1. Sr2MoO5 [C2/m], vanadium substitutional on Mo, 1 in 4: DFT-HSE06 computed largest energy gap near the Fermi level 3.656 eV, computed electronic gap between occupied and empty levels 0.000 eV
2. PbSnSSe [P2/m]: LAK computed largest energy gap near the Fermi level 0.226 eV, computed electronic gap between occupied and empty levels 0.226 eV
3. hafnium triselenide (HfSe3) [P21/m]: HSE06+D3(BJ) computed largest energy gap near the Fermi level 0.695 eV, computed electronic gap between occupied and empty levels 0.695 eV [observed: optical gap = 1.02 eV (ZrSe3 type, diffuse reflectance spectroscopy)]
4. BiAlB2O6 [C2], S substitutional on O (site 2 of 3), 1 in 24: DFT-HSE06 (remark: doubtful: the cell isn't fully relaxed) computed largest energy gap near the Fermi level 4.875 eV, computed electronic gap between occupied and empty levels 4.875 eV
5. ordered Cd0.5Zn0.5I2 [P-4m2], neutral Zn vacancy, 24-atom cell: r²SCAN+D3(BJ) computed largest energy gap near the Fermi level 1.780 eV, computed electronic gap between occupied and empty levels 0.746 eV
6. CaB2GeO6 [R-3], Ga substituting for Ge, 1 in 4: HLE16 computed largest energy gap near the Fermi level 5.188 eV, computed electronic gap between occupied and empty levels 0.000 eV
7. Ga5Al3P3As5 [P3m1]: DFT-PBEsol computed largest energy gap near the Fermi level 0.863 eV, computed electronic gap between occupied and empty levels 0.863 eV
8. ordered PbSe0.625Te0.375 [C2/m], S substitutional on Te (site 1 of 2), 1 in 9: DFT-HSE06 computed largest energy gap near the Fermi level 0.935 eV, computed electronic gap between occupied and empty levels 0.935 eV
9. PbSnS2 [R3m], Ga substituting for Sn, 1 in 7: DFT-HSE06 computed largest energy gap near the Fermi level 0.238 eV, computed electronic gap between occupied and empty levels 0.000 eV [observed: undoped PbSnS2 (Pnma): optical gap = 1.05 eV]
10. Sc3VO7 [C2221], Mo substitutional on vanadium, 1 in 4: DFT-HSE06 computed largest energy gap near the Fermi level 1.391 eV, computed electronic gap between occupied and empty levels 1.352 eV, net magnetic moment of the simulation cell (spin only) 1 μ_B, largest local spin magnetic moment μ_spin 0.724 μ_B
11. alpha-PbCl2-type manganous fluoride, neutral Li in an interstitial position, 24-atom cell: RS-DDH (remark: not the ground state) computed largest energy gap near the Fermi level 3.117 eV, computed electronic gap between occupied and empty levels 1.564 eV, net magnetic moment of the simulation cell (spin only) 39 μ_B, largest local spin magnetic moment μ_spin 4.537 μ_B [observed: undoped MnF2 (rutile, P42/mnm): band gap = 9.0 eV]
12. orthorhombic CaGe2O5, vanadium substitutional on Ge (6-fold site), 1 in 8: DFT-PBEsol computed largest energy gap near the Fermi level 1.827 eV, computed electronic gap between occupied and empty levels 0.511 eV